{"formula": "titanium iron silicide TiFe4Si3", "sg": "#123", "xc": "r²SCAN + SOC", "remark": "The undoped crystal's own electrons and holes change the coefficient by 10 μV/K or more up to 10¹⁹ per cm³ at 300 K, up to 10²⁰ at 600 K and up to 10²⁰ at 900 K, and the second set's often at heavier doping and lower temperature too. Those values hang on the gap, and on giving electrons and holes the same relaxation time. HSE06 gives these bands a gap of 1.10 eV", "intrinsic carrier concentration at 300 K [cm^-3]": 3.6e+18, "intrinsic carrier concentration at 600 K [cm^-3]": 5e+19, "intrinsic carrier concentration at 900 K [cm^-3]": 1.7e+20}
{"formula": "Nb-Fe-Pt-Sn compound Nb2FePtSn2", "sg": "#122", "xc": "r²SCAN + SOC", "remark": "The undoped crystal's own electrons and holes change the coefficient by 10 μV/K or more up to 10¹⁸ per cm³ at 600 K and up to 10¹⁹ at 900 K, and the second set's often at heavier doping and lower temperature too. Those values, of which some even have their sign reversed, hang on the gap, and on giving electrons and holes the same relaxation time. HSE06 gives these bands a gap of 1.08 eV", "intrinsic carrier concentration at 600 K [cm^-3]": 2.3e+17, "intrinsic carrier concentration at 900 K [cm^-3]": 4.4e+18}
{"formula": "half-Heusler TaCoSn", "xc": "HSE06 + SOC", "intrinsic carrier concentration at 900 K [cm^-3]": 6.1e+16}
{"formula": "ZnIn2TeSe3", "sg": "#1", "xc": "r²SCAN + SOC", "intrinsic carrier concentration at 600 K [cm^-3]": 1.5e+14, "intrinsic carrier concentration at 900 K [cm^-3]": 1.5e+16}
{"formula": "yttrium indium hafnium selenide Y3In3HfSe8", "sg": "#166", "xc": "HSE06 + SOC", "intrinsic carrier concentration at 300 K [cm^-3]": 8.2e+13, "intrinsic carrier concentration at 600 K [cm^-3]": 8e+16, "intrinsic carrier concentration at 900 K [cm^-3]": 1e+18}
{"formula": "K3Ag3As2", "sg": "R-3m", "xc": "HSE06 + SOC", "intrinsic carrier concentration at 900 K [cm^-3]": 4.3e+15}
{"formula": "barium arsenide BaAs3", "sg": "#12", "xc": "r²SCAN + SOC", "remark": "The undoped crystal's own electrons and holes change the coefficient by 10 μV/K or more up to 10²⁰ per cm³ at 300 K, up to 10²⁰ at 600 K and up to 10²⁰ at 900 K, and the second set's often at heavier doping and lower temperature too. Those values, of which some even have their sign reversed, hang on the overlap, and on giving electrons and holes the same relaxation time. r2SCAN can close a real gap", "intrinsic carrier concentration at 300 K [cm^-3]": 6.7e+19, "intrinsic carrier concentration at 600 K [cm^-3]": 9.3e+19, "intrinsic carrier concentration at 900 K [cm^-3]": 1.3e+20}
{"formula": "ZnGaAsS", "sg": "#160", "xc": "r²SCAN + SOC", "intrinsic carrier concentration at 900 K [cm^-3]": 2.9e+15}
{"formula": "BaAlSiH", "sg": "#156", "xc": "r²SCAN + SOC", "remark": "The undoped crystal's own electrons and holes change the coefficient by 10 μV/K or more up to 10¹⁹ per cm³ at 900 K, and the second set's often at heavier doping and lower temperature too. Those values hang on the gap, and on giving electrons and holes the same relaxation time. r2SCAN usually makes a gap too narrow. HSE06 gives these bands a gap of 1.18 eV", "intrinsic carrier concentration at 600 K [cm^-3]": 1.3e+16, "intrinsic carrier concentration at 900 K [cm^-3]": 5.6e+17}
{"formula": "Sc2SiS", "sg": "#166", "xc": "r²SCAN + SOC", "remark": "The undoped crystal's own electrons and holes change the coefficient by 10 μV/K or more up to 10²¹ per cm³ at 300 K, up to 10²¹ at 600 K and up to 10²¹ at 900 K, and the second set's often at heavier doping and lower temperature too. Those values, of which some even have their sign reversed, hang on the overlap, and on giving electrons and holes the same relaxation time. r2SCAN can close a real gap. HSE06 gives these bands no gap", "intrinsic carrier concentration at 300 K [cm^-3]": 1.4e+21, "intrinsic carrier concentration at 600 K [cm^-3]": 1.5e+21, "intrinsic carrier concentration at 900 K [cm^-3]": 1.6e+21}
{"formula": "thallium lead zirconium selenide Tl2PbZrSe4", "sg": "#15", "xc": "HSE06 + SOC", "intrinsic carrier concentration at 600 K [cm^-3]": 5.4e+15, "intrinsic carrier concentration at 900 K [cm^-3]": 1.6e+17}
{"formula": "AsTe", "sg": "P-3m1", "xc": "HSE06 + SOC", "intrinsic carrier concentration at 300 K [cm^-3]": 1.6e+19, "intrinsic carrier concentration at 600 K [cm^-3]": 4.3e+19, "intrinsic carrier concentration at 900 K [cm^-3]": 8e+19}
{"formula": "copper niobium sulfide CuNbS3", "sg": "#62", "xc": "HSE06 + SOC", "intrinsic carrier concentration at 600 K [cm^-3]": 1.7e+16, "intrinsic carrier concentration at 900 K [cm^-3]": 8e+17}
{"formula": "SrZn2N2", "sg": "P-3m1", "xc": "r²SCAN + SOC", "remark": "The undoped crystal's own electrons and holes change the coefficient by 10 μV/K or more up to 10¹⁸ per cm³ at 900 K, and the second set's often at heavier doping and lower temperature too. Those values hang on the gap, and on giving electrons and holes the same relaxation time. r2SCAN usually makes a gap too narrow. HSE06 gives these bands a gap of 1.65 eV", "intrinsic carrier concentration at 600 K [cm^-3]": 2.7e+15, "intrinsic carrier concentration at 900 K [cm^-3]": 1.1e+17}
{"formula": "zirconium palladium bismuth antimonide Zr3Pd4Bi2Sb2", "sg": "#121", "xc": "HSE06 + SOC", "intrinsic carrier concentration at 300 K [cm^-3]": 2e+14, "intrinsic carrier concentration at 600 K [cm^-3]": 1.7e+17, "intrinsic carrier concentration at 900 K [cm^-3]": 2.5e+18}
{"formula": "CdSnAsP", "sg": "I212121", "xc": "r²SCAN + SOC", "remark": "The undoped crystal's own electrons and holes change the coefficient by 10 μV/K or more up to 10¹⁸ per cm³ at 600 K and up to 10¹⁹ at 900 K, and the second set's often at heavier doping and lower temperature too. Those values, of which some even have their sign reversed, hang on the gap, and on giving electrons and holes the same relaxation time. r2SCAN usually makes a gap too narrow. HSE06 gives these bands a gap of 0.75 eV", "intrinsic carrier concentration at 300 K [cm^-3]": 7.9e+14, "intrinsic carrier concentration at 600 K [cm^-3]": 1.3e+17, "intrinsic carrier concentration at 900 K [cm^-3]": 1e+18}